r2SCAN ΔSCF on r2SCAN+rVV10 geometries run on hydroxylated hexagonal La2O3(0001) with a surface OH concentration of 10.0 × 10¹⁴ cm⁻², C atom (in C4H10AlO; bonded to 3 H and Al) of the adsorbed product of the step O-H* + AlMe2(OiPr) → O-AlMe(OiPr)* + CH4, θ = 0.83 nm⁻² (remark: not checked against measurements; one of several forms of this termination; the surface is metastable, as it has a lower form; the product may have lower forms) finished: initial-state part of the C 1s shift (relative to C bonded to 3 H and Al in gaseous AlMe2(OiPr)) = -0.93 eV
r2SCAN ΔSCF on r2SCAN+rVV10 geometries run on hydroxylated monoclinic HfO2(-111), with 2.3 terminal OH and 2.3 bridging OH per nm², C atom (in C3NiO3; bonded to O and Ni, and to Hf of the surface) of the adsorbed product of the step Ni(CO)4 → Ni(CO)3* + CO, coverage 0.76 per nm² (remark: not checked against measurements; the product may have lower forms) finished: C 1s CLS, initial-state component, relative to C bonded to O and Ni in Ni(CO)4(g) = -0.32 eV
r2SCAN ΔSCF on r2SCAN+rVV10 geometries run on clean Cu(111), C atom (bonded to 3 H and O; one of 2 alike) of intact adsorbed SiMe2(OMe)2, θ = 1.14 nm⁻² (remark: not checked against measurements) finished: initial-state part of the C 1s shift (relative to C bonded to 3 H and O in gaseous SiMe2(OMe)2, after adding the adsorbate-free surface's work function) = 1.65 eV
r2SCAN ΔSCF on r2SCAN+rVV10 geometries run on α-cristobalite SiO2(101) with 4.9 single silanols per nm², C atom (in C4H9O2Sb; bonded to 3 H and C; one of 2 alike) of the adsorbed product of the step O-Sb(OEt)2* + H → O-Sb(OEt)(OCHMe)* + H2 (earlier: Sb(OEt)3 binds at O-H and loses OEt as EtOH), coverage 0.61 per nm² (remark: not checked against measurements; the product may have lower forms) finished: initial-state part of the C 1s shift (relative to C bonded to 3 H and C in gaseous Sb(OEt)3) = 0.31 eV
PBEsol ΔSCF on HSE06 geometries run on SiO2/4H-SiC(11-20), C atom (bonded to 3 Si at 1.78 to 1.81 Å; 2.0 Å from the defect's centre; 5.4 Å into the 4H-SiC from the interface) at a Si vacancy (charge -2; spin moment 2 μB; 3.8 Å into the 4H-SiC from the interface) in a stack (remark: atoms' shifts narrowly missed their lab check; one small model of the interface) finished: C 1s initial-state shift referenced to the same atom without the defect = -1.59 eV, final-state term of ΔE_B(C 1s) relative to the same atom in the defect-free model = -0.73 eV
r2SCAN ΔSCF on r2SCAN+rVV10 geometries run on clean (100) surface of germanium with p(2×2) ordering of buckled dimers, C atom (bonded to 3 C and Ru) of intact adsorbed Ru(EtCp)2, θ = 0.78 nm⁻² (remark: not checked against measurements; partly dissociated, with a bond stretched by over 18%) finished: initial-state part of the C 1s shift (relative to C bonded to 3 C and Ru in gaseous Ru(EtCp)2) = 1.86 eV
r2SCAN ΔSCF on r2SCAN+rVV10 geometries run on clean 4H-SiC (11-20), C atom (bonded to 3 H and O) of intact adsorbed MeOH, θ = 0.93 nm⁻² (remark: at best metastable, as a reacted form is lower) finished: initial-state C 1s chemical shift referenced to the substrate signal = 2.49 eV
r2SCAN ΔSCF on r2SCAN+rVV10 geometries run on clean Ru(0001), C atom (in C8H8O2Ru; bonded to H, 2 C and Ru; one of 4 alike) of reacted tricarbonyl(1,3-cyclohexadiene)ruthenium (split into C8H8O2Ru (on Ru) and CO (on Ru)), θ = 0.99 nm⁻² (remark: not checked against measurements; other products may be lower) finished: initial-state part of the C 1s shift (relative to C bonded to H, 2 C and Ru in gaseous Ru(chd)(CO)3, a mean over 4 such atoms, after adding the adsorbate-free surface's work function) = 0.62 eV
r2SCAN ΔSCF on r2SCAN+rVV10 geometries run on pristine TiN(100), C atom (bonded to 3 H and N; one of 10 alike) of intact adsorbed Ta(NMe2)5, θ = 0.86 nm⁻² (remark: not checked against measurements) finished: initial-state part of the C 1s shift (relative to C bonded to 3 H and N in gaseous Ta(NMe2)5, after adding the adsorbate-free surface's work function) = 0.14 eV
r2SCAN ΔSCF on r2SCAN+rVV10 geometries run on O(2×1)/Mo(110) with threefold-hollow adsorption at θ_O = 0.5, C atom (bonded to 2 H and 2 C; one of 2 alike) of intact adsorbed tricarbonyl(1,3-cyclohexadiene)ruthenium, θ = 0.89 nm⁻² (remark: not checked against measurements; a bond of the surface opens) finished: initial-state part of the C 1s shift (relative to C bonded to 2 H and 2 C in gaseous Ru(chd)(CO)3, after adding the adsorbate-free surface's work function) = 1.06 eV
r2SCAN ΔSCF on r2SCAN+rVV10 geometries run on bare InP(110), C atom (bonded to 3 F and C; one of 2 alike) of intact adsorbed hexafluoroacetylacetone (enol), coverage 0.68 per nm² (remark: not checked against measurements) finished: initial-state part of the C 1s shift (relative to C bonded to 3 F and C in gaseous Hhfac, a mean over 2 such atoms) = -0.69 eV